Computed values

MgTl2SiTe3Se [Cm]; DFT-r2SCAN; theoretical band gap E_g 1.0 eV
ScZrGe [P4/nmm], (001) surface, 22.5 Å film; DFT (LDA) (remark: doubtful: it includes the strain energy of another functional's geometry); γ_surf 1.1 J/m²